Task: estimate the r2SCAN meta-GGA result for tetragonal Ca2Cu6P5 in No. 139.
Answer: unscreened free-carrier plasma energy ħω_p 3.11 eV, unscreened plasma energy (minimum over polarisation directions) 2.38 eV, first (lowest) plasmon energy 17.65 eV, solar absorptance of an opaque sample 58 %, T_vis of a 10 nm film 33 % and width of the photon-energy range with hyperbolic dispersion 0.00 eV

Task: estimate the r2SCAN meta-GGA result for cubic ScCoGa3 in No. 221.
Answer: unscreened free-carrier plasma energy ħω_p 2.61 eV, first (lowest) plasmon energy 15.21 eV, solar absorptance of an opaque sample 45 %, T_vis of a 10 nm film 21 % and average imaginary part of the interband relative permittivity (800–2500 nm) 35